r2SCAN+rVV10 predicts that CaPo (space group Fm-3m) has a bulk modulus of 37 GPa.